compound; symmetry; system; theory; remark; result; observed
Sn2GeSi; P3m1; (11-20) surface, 4.2 Å film, hydrogen-capped; r²SCAN; -; ionization potential 5.47 eV; -
SnZrSe4; P2/m; -; vdW-DF-cx; -; density of states within about 0.2 eV of the Fermi level 0.238 states/eV per atom; -
(100) PbFCl-type SrFBr surface; -; film thickness 10.5 Å; revPBE; -; ionization potential 5.70 eV; -
GaInTe2; Pm; Cd_In defect (site 1 of 3), x_Cd = 16.7%; PBE+D3(BJ); -; density of states within about 0.4 eV of the Fermi level 0.392 states/eV per atom; -
In6Se5S; Cm; sheet, 2 layers; PBE0@PBE; -; calculated band gap 2.32 eV; -
SiGe; Pmma; (100) surface, 5.9 Å film, hydrogen-capped; HSE06@PBE; -; electron affinity 2.91 eV; -
SnSiGe2; P-4m2; -; r²SCAN; -; volume 24.8 Å³/atom; -
Hf7ZrC8; C2/m; -; LDA; -; density of states within about 0.4 eV of the Fermi level 0.147 states/eV per atom; -
(100) AlGa4As5 surface; Imm2; film thickness 4.0 Å; PBEsol; doubtful: the k-points may have missed a band edge, or a crossing of bands; electron affinity 3.71 eV; -
Cu3In2YO6; C2/m; -; PBEsol; -; energy of mixing from YCuO2 and InCuO2 in the R-3m structure 22.56 meV/atom; -
Ru3Ta; Pm-3m; -; PBE; -; lattice constant a 3.897 Å; -
monteponite (cadmium(II) oxide); -; (001)-oriented surface, film thickness 4.8 Å; PBE; -; surface energy 0.54 J/m2; CdO (Fm-3m): mean surface energy 0.5 J/m² (rough surface enthalpy from heat of dissolution of powder, heat of solution calorimetry)
(11-20) In2CO surface; R3m; film thickness 3.7 Å; SevenNet-l3i5 (machine-learned potential); -; surface energy 0.87 J/m2; -
alpha-quartz SiO2; P3221; (0001) surface, 7.3 Å film; HSE06@PBE; -; ionization potential 9.88 eV; SiO2 (amorphous): ionisation energy 9.4 eV
(101) NiRuSi4 surface; P4/mmm; film thickness 15.9 Å; PBEsol; doubtful: the cells may differ in a second way, such as a distortion that only some of them made, so their differences needn't come from the stated change; density of states within about 0.2 eV of the Fermi level 0.320 states/eV per atom; -
ZrHfC2; P4/mmm; Zr_Hf^{×} defect, 32-site supercell, all Δμ = 0 relative to the elemental phases; revPBE; doubtful: it includes the strain energy of another functional's geometry; formation energy 0.14 eV; -
TiMoGe2Si2; C2; -; PBE; -; "lattice constant a 4.811 Å; lattice constant b 8.501 Å; lattice constant c 4.962 Å; density 6.445 g/cm³; mean distance to the nearest neighbour 2.566 Å; β of the conventional cell 118.8 °"; -
NbMoS4; P-6m2; Nb_Mo^{×} defect, -1.2% biaxial strain in the (0001) plane, 24-atom supercell; r²SCAN+D3(BJ); doubtful; density of states within about 0.4 eV of the Fermi level 0.471 states/eV per atom; -
Ga4Al2As3P3; P1; -; r²SCAN; -; formation energy -0.54 eV/atom; -
(001) TaSTe surface; F-43m; film thickness 16.0 Å; PBE; -; density of states within about 0.2 eV of the Fermi level 0.510 states/eV per atom; -
(100) thallium gallium telluride surface; I4/mcm; film thickness 8.4 Å; r²SCAN; -; electron affinity 4.53 eV; -
SnGe2SeTe2; P3m1; (11-20) surface, 8.5 Å film; PBE; -; "mean distance to the nearest neighbour 2.741 Å; distance between the film's outermost nuclei 6.577 Å; shortest distance between two atoms 2.638 Å"; -
SnIn3Cu2Au2; P3m1; Ni_Au defect (next to 2 Cu, 3 In and 3 Sn), x_Ni = 12.5%; PBE; -; density of states within about 0.4 eV of the Fermi level 0.382 states/eV per atom; -
SnPbO2; P4/nmm; nanosheet, 5-layer; r²SCAN+D3(BJ); -; calculated smallest direct gap 1.847 eV; -